Simulation summary

At the DFT (PBE) level, LuNi5 (P6/mmm) (+2% uniaxial strain along [1-100], other dimensions held) shows a magnetization M of 0.3 Bohr magnetons per atom.